The Cr(Ti) defect in anatase (TiO2) (overall spin moment 1 μB when the defect charge is +3, 2 μB when it is +2) was studied in DD-r2SCAN + one-dimensional multiphonon theory with HSE06 coupling (remark: the same atoms are lower as another defect; the spin is unsure; the carrier changes its orbital on the way; the host also self-traps holes; from an extrapolated curve; such values missed their lab check badly, and real capture can be far faster), where its direct multiphonon hole capture cross-section at 300 K, charge state +2 equals 1.5e-17 cm².

Within DD-r2SCAN + one-dimensional multiphonon theory with HSE06 coupling, the Cr(La) defect in hexagonal La2O3 (space group P-3m1) (overall spin moment 3 μB when the defect charge is 0, 4 μB when it is -1) (remark: one vibration describes it poorly; from an extrapolated curve; depends on where the coupling is taken; such values missed their lab check badly, and real capture can be far faster) is found to have an electron capture cross section by direct multiphonon emission at 300 K for the defect in charge state 0 of 6.2e-17 cm².

A P(Si)-V(Si) pair in low quartz (SiO2) (overall spin moment 2 μB when the defect charge is +1, 1 μB when it is 0) was studied in HISS + one-dimensional multiphonon theory with HSE06 coupling (remark: one vibration describes it poorly; other routes probably dominate; such values missed their lab check badly, and real capture can be far faster), where its electron capture cross section by direct multiphonon emission at 300 K for the defect in charge state +1 equals 1.7e-16 cm².

A Si(As)-V(As) pair in zinc blende GaAs (overall spin moment 1 μB when the defect charge is +1, 0 μB when it is 0) was studied in r2SCAN + one-dimensional multiphonon theory with HSE06 coupling (remark: one charge is never the lowest (negative U); one vibration describes it poorly; one charge would lose its carrier to a band; other routes probably dominate; such values missed their lab check badly, and real capture can be far faster), where its electron capture cross section by direct multiphonon emission at 300 K for the defect in charge state +1 equals 6.2e-20 cm².

Within DD-r2SCAN + one-dimensional multiphonon theory with HSE06 coupling, La on Zr's site next to a vacancy of O in HfZrO4 (space group Pc) (on the O site with 1 Hf + 2 Zr neighbours at a mean 2.11 Å, net spin 1 μB at charge 0 and 0 μB at charge -1) (remark: such values missed their lab check badly, and real capture can be far faster) is found to have an electron capture cross section by direct multiphonon emission at 300 K for the defect in charge state 0 of 4.2e-16 cm².

Within r2SCAN + one-dimensional multiphonon theory with HSE06 coupling, a W(In)-F(i) pair in InGaZnO4 (space group P2/m) (with an ordered cation distribution, In sublattice site surrounded by 6 O at 2.19 Å on average, net spin moment 0 μB when the charge is +2 and 1 μB when it is +1, in a metastable geometry when it is +1) (remark: such values missed their lab check badly, and real capture can be far faster) is found to have an electron capture cross section by direct multiphonon emission at 300 K for the defect in charge state +2 of 1.8e-15 cm² and a direct multiphonon hole capture cross-section at 300 K, charge state +1 of 7.5e-21 cm².

Within HISS + one-dimensional multiphonon theory with HSE06 coupling, the Fe(i) defect in monoclinic HfO2 (space group P2_1/c) (overall spin moment 3 μB when the defect charge is +3, 4 μB when it is +2) (remark: a lower electronic state was found; the host also self-traps holes; the repulsion is overstated; such values missed their lab check badly, and real capture can be far faster) is found to have a direct multiphonon hole capture cross-section at 300 K, charge state +2 of 8.7e-21 cm².

An Au(Si)-Mn(i) pair in diamond cubic Si (overall spin moment 4 μB when the defect charge is 0, 5 μB when it is -1) was studied in r2SCAN + one-dimensional multiphonon theory with HSE06 coupling (remark: the carrier changes its orbital on the way; other routes probably dominate; such values missed their lab check badly, and real capture can be far faster), where its electron capture cross section by direct multiphonon emission at 300 K for the defect in charge state 0 equals 1.5e-16 cm².

Within r2SCAN + one-dimensional multiphonon theory with HSE06 coupling, Ag on Si's site in 3C-SiC (space group F-43m) (net spin 3 μB at charge 0 and 2 μB at charge -1) (remark: the spin is unsure; the carrier changes its orbital on the way; from an extrapolated curve; other routes probably dominate; such values missed their lab check badly, and real capture can be far faster) is found to have a direct multiphonon hole capture cross-section at 300 K, charge state -1 of 4.1e-20 cm².

The Te(O) defect in sapphire (Al2O3) (overall spin moment 0 μB when the defect charge is +2, 1 μB when it is +1) was studied in HSE06 + one-dimensional multiphonon theory (remark: other routes probably dominate; such values missed their lab check badly, and real capture can be far faster), where its electron capture cross section by direct multiphonon emission at 300 K for the defect in charge state +2 equals 5.1e-23 cm², its electron capture cross section by direct multiphonon emission at 150 K for the defect in charge state +2 equals 1.6e-23 cm², its electron capture cross section by direct multiphonon emission at 450 K for the defect in charge state +2 equals 3.5e-22 cm², its electron capture coefficient Cn at 300 K by direct multiphonon capture, initial charge state +2 equals 9.7e-16 cm³/s and its apparent activation energy for thermally activated electron capture, from σn(T) near 300 K, capture at charge +2 equals 0.09 eV.

Within DD-r2SCAN + one-dimensional multiphonon theory with HSE06 coupling, C on Ge's site next to N on Ge's site in diamond-cubic Ge (space group Fd-3m) (net spin 1 μB at charge 0 and 0 μB at charge -1) (remark: from an extrapolated curve; other routes probably dominate; such values missed their lab check badly, and real capture can be far faster) is found to have a direct multiphonon hole capture cross-section at 300 K, charge state -1 of 4.9e-15 cm².

A Zn(Ga)-V(Ga) pair in wurtzite GaN (space group P6_3mc) (total magnetic moment 0 μB for q = 0 and 1 μB for q = -1, metastable configuration at q = -1) was studied in HISS + one-dimensional multiphonon theory with HSE06 coupling (remark: the same atoms are lower as another defect; from an extrapolated curve; other routes probably dominate; such values missed their lab check badly, and real capture can be far faster), where its direct multiphonon hole capture cross-section at 300 K, charge state -1 equals 2.6e-19 cm².

Within r2SCAN + one-dimensional multiphonon theory with HSE06 coupling, the Cr(Ti) defect in tetragonal SrTiO3 (overall spin moment 0 μB when the defect charge is +2, 1 μB when it is +1) (remark: the same atoms are lower as another defect; depends on the cell's size; may include a distortion of the host itself; other routes probably dominate; such values missed their lab check badly, and real capture can be far faster) is found to have a direct multiphonon hole capture cross-section at 300 K, charge state +1 of 9.5e-18 cm².

Within HISS + one-dimensional multiphonon theory with HSE06 coupling, a B(Si)-C(Si) pair in beta-Si3N4 (space group P6_3/m) (overall spin moment 0 μB when the defect charge is -1, 1 μB when it is -2) (remark: the pair isn't bound at some charges; such values missed their lab check badly, and real capture can be far faster) is found to have an electron capture cross section by direct multiphonon emission at 300 K for the defect in charge state -1 of 4.5e-20 cm².

A C(Si)-V(Ge) pair in zinc blende SiGe (space group F-43m) (ordered alloy, total magnetic moment 1 μB for q = -1 and 0 μB for q = -2) was studied in r2SCAN + one-dimensional multiphonon theory with HSE06 coupling (remark: the same atoms are lower as another defect; from an extrapolated curve; other routes probably dominate; such values missed their lab check badly, and real capture can be far faster), where its direct multiphonon hole capture cross-section at 300 K, charge state -2 equals 8e-19 cm².

Within HSE06 + one-dimensional multiphonon theory, Pd on Mg's site in MgO (space group Fm-3m) (net spin 0 μB at charge +2 and 1 μB at charge +1) (remark: the carrier changes its orbital on the way; other routes probably dominate; such values missed their lab check badly, and real capture can be far faster) is found to have a direct multiphonon hole capture cross-section at 300 K, charge state +1 of 7.5e-23 cm², a direct multiphonon hole capture cross-section at 150 K, charge state +1 of 1e-23 cm², a direct multiphonon hole capture cross-section at 450 K, charge state +1 of 1.9e-22 cm², a hole capture coefficient Cp at 300 K by direct multiphonon capture, initial charge state +1 of 5.8e-16 cm³/s and an apparent activation energy Eσ for hole capture at charge +1, from the cross-section near 300 K of 0.06 eV.

Be on Ga's site next to a vacancy of O in β-Ga2O3 (space group C2/m) (on the Ga site with 4 O neighbours at a mean 1.84 Å and the O site with 3 Ga neighbours at a mean 1.91 Å, net spin 1 μB at charge 0 and 0 μB at charge -1, in a metastable form at charge -1) was studied in DD-r2SCAN + one-dimensional multiphonon theory with HSE06 coupling (remark: one charge is never the lowest (negative U); from an extrapolated curve; such values missed their lab check badly, and real capture can be far faster), where its electron capture cross section by direct multiphonon emission at 300 K for the defect in charge state 0 equals 1.1e-13 cm².

The Cl(N) defect in wurtzite AlN (space group P6_3mc) (overall spin moment 0 μB when the defect charge is +2, 1 μB when it is +1) was studied in HISS + one-dimensional multiphonon theory with HSE06 coupling (remark: from an extrapolated curve; near or past the s-wave limit, so it only shows fast capture; such values missed their lab check badly, and real capture can be far faster), where its electron capture cross section by direct multiphonon emission at 300 K for the defect in charge state +2 equals 3.7e-12 cm².

In on Zn's site next to interstitial H in wurtzite ZnO (space group P63mc) (net spin 1 μB at charge +1 and 0 μB at charge 0, in a metastable form at charge 0) was studied in HSE06 + one-dimensional multiphonon theory (remark: one charge is never the lowest (negative U); the pair isn't bound at some charges; near or past the s-wave limit, so it only shows fast capture; such values missed their lab check badly, and real capture can be far faster), where its electron capture cross section by direct multiphonon emission at 300 K for the defect in charge state +1 equals 3.7e-13 cm², its electron capture cross section by direct multiphonon emission at 150 K for the defect in charge state +1 equals 4e-13 cm², its electron capture cross section by direct multiphonon emission at 450 K for the defect in charge state +1 equals 3.5e-13 cm², its electron capture coefficient Cn at 300 K by direct multiphonon capture, initial charge state +1 equals 8.8e-06 cm³/s and its apparent activation energy for thermally activated electron capture, from σn(T) near 300 K, capture at charge +1 equals 0.00 eV.

Within HISS + one-dimensional multiphonon theory with HSE06 coupling, a Sn(In)-V(In) pair in bixbyite In2O3 (space group Ia-3) (first In site 6-coordinate by O, mean 2.18 Å, second In site 6-coordinate by O, mean 2.19 Å, spin-only moments 1 μB (charge -1) and 0 μB (charge -2), charge -2 in a higher-lying local minimum) (remark: one charge is never the lowest (negative U); the host also self-traps holes; from an extrapolated curve; other routes probably dominate; such values missed their lab check badly, and real capture can be far faster) is found to have a direct multiphonon hole capture cross-section at 300 K, charge state -2 of 3.4e-15 cm².

Within DD-r2SCAN + one-dimensional multiphonon theory with HSE06 coupling, vanadium (V, which isn't a vacancy) on Al's site in rhombohedral LaAlO3 (space group R-3c) (net spin 2 μB at charge 0 and 3 μB at charge -1) (remark: such values missed their lab check badly, and real capture can be far faster) is found to have an electron capture cross section by direct multiphonon emission at 300 K for the defect in charge state 0 of 1.9e-17 cm².

Within HISS + one-dimensional multiphonon theory with HSE06 coupling, Sc on Zr's site in monoclinic ZrO2 (space group P21/c) (net spin 2 μB at charge +1 and 1 μB at charge 0, in a metastable form at charge 0) (remark: the same atoms are lower as another defect; the host also self-traps holes; from an extrapolated curve; such values missed their lab check badly, and real capture can be far faster) is found to have a direct multiphonon hole capture cross-section at 300 K, charge state 0 of 3.2e-15 cm².